When a Cl atom (bonded to Al; one of 3 alike) of intact adsorbed AlCl3 on (101) surface of α-cristobalite SiO2 with Si-CH3 groups at a coverage of 4.9 nm⁻² (at a coverage of 0.61/nm²) is calculated with r²SCAN ΔSCF on r²SCAN+rVV10 geometries (remark: its lab check passed, but had no case like this), the core-level Cl 2p3/2 binding energy (from the vacuum level of the adsorbate-free surface, calibrated to one measured line) is 203.96 eV.

When a Cl atom (in Cl2P; bonded to P; accepting an H bond from O; one of 2 alike) of reacted PCl3 (split into Cl2P (on O) and HCl (with H from the slab, with no bond to the surface)) on hydroxyl-terminated α-Al2O3(0001) at a bridging OH coverage of 15.3 nm⁻² (at a coverage of 0.73/nm²) is calculated with r²SCAN ΔSCF on r²SCAN+rVV10 geometries (remark: its lab check passed, but had no case like this; other products may be lower), the core-level Cl 2p3/2 binding energy (from the vacuum level of the adsorbate-free surface, calibrated to one measured line) is 203.58 eV.

We ran PBEsol ΔSCF on r²SCAN+rVV10 geometries on a Cl atom (in Cl3W; bonded to W, and to 2 Ru of the surface) of the adsorbed product of the step WCl4* → WCl3* + Cl* (earlier: WCl5 dissociates at its bond to Cl) on clean (0001) surface of ruthenium (at a coverage of 0.99/nm²) (remark: its lab check passed, but had no case like this; the product may have lower forms) and found that its core-level Cl 2p3/2 binding energy (from the Fermi level, calibrated to one measured line) is 199.12 eV.